Formula	Symmetry	Case	Theory	Strong-absorption onset (α = 10 μm⁻¹) [eV]	Spectral reflectance at 589 nm [%]	RI at 589 nm	Imaginary part of the refractive index at 589 nm	RI at 193 nm	Imaginary part of the refractive index at 193 nm	experiment
SnSeO5	C2/c	-	DSH	6.703	6.704	1.699	0.000	1.992	0.120	-
wadsleyite (Mg2SiO4)	Imma	under 10 GPa	r2SCAN	7.640	6.325	1.672	0.000	1.882	0.034	Mg2SiO4 (β, Imma) at ambient pressure: refractive index 1.702 (polycrystal, at 589 nm, mean index, very fine-grained pseudo-isotropic sample)